Simulation summary

Task: estimate the PBE+D3(BJ) result for SnVSe$_4$ [P2/m].
Answer: atomic volume 22.3 Å3/atom

Q: What does PBE+D3 give for In6AsSb5 [Cm]?
A: The atomic volume is 34.7 Å3/atom.

Q: What does PBE+D3(BJ) give for GaIn$_3$TeSe$_3$ [P3m1]?
A: The atomic volume is 29.8 Å3/atom.

Q: What does PBEsol give for HfZrCa$_2$O$_6$ [Fm$\bar{3}$m]?
A: The atomic volume is 13.6 Å3/atom.